beta-silicon nitride, B_Si–O_i complex, charge -1 by r²SCAN (remark: such values missed their lab check) -> N 1s binding energy shift relative to defect-free bulk in the initial-state approximation (single atom 0.9 Å from the defect centre) 1.61 eV, N 1s binding energy shift relative to defect-free bulk in the initial-state approximation (single atom 1.8 Å from the defect centre) -0.82 eV, Si 2p binding energy shift relative to defect-free bulk in the initial-state approximation (single atom 2.2 Å from the defect centre) -0.18 eV, N 1s binding energy shift relative to defect-free bulk in the initial-state approximation (single atom 2.2 Å from the defect centre) -0.81 eV, Si 2p binding energy shift relative to defect-free bulk in the initial-state approximation (single atom 2.4 Å from the defect centre) -0.26 eV, Si 2p binding energy shift relative to defect-free bulk in the initial-state approximation (single atom 2.6 Å from the defect centre) -0.51 eV
wurtzite AlN in P63mc, B on Al's site next to O on N's site, charge -1 by r²SCAN (remark: such values missed their lab check) -> ΔEB(N 1s) relative to the perfect crystal (initial state, mean of 2 atoms 2.0 Å from the defect centre) -0.49 eV, N 1s binding energy shift relative to defect-free bulk in the initial-state approximation (single atom 2.1 Å from the defect centre) -0.27 eV, ΔEB(N 1s) relative to the perfect crystal (initial state, mean of 2 atoms 3.9 Å from the defect centre) -0.30 eV, ΔEB(N 1s) relative to the perfect crystal (initial state, mean of 2 atoms 4.2 Å from the defect centre) -0.35 eV, ΔEB(N 1s) relative to the perfect crystal (initial state, mean of 2 atoms 4.3 Å from the defect centre) -0.70 eV, N 1s binding energy shift relative to defect-free bulk in the initial-state approximation (single atom 4.4 Å from the defect centre) -1.06 eV